Calculated properties

compound & symmetry & theory & bulk modulus B$_{0}$ [GPa] \\
\hline
Mg$_{2}$TiGeO$_{6}$ & R3, no. 146 & DFT (PBEsol) & 176 \\